{"compound": "Fe2Y3B2N3", "space_group": "I4/mmm, tetragonal", "system": "(100) slab, t_film = 6.8 Å", "method": "r2SCAN meta-GGA", "net magnetic moment [μB per atom]": 0.35}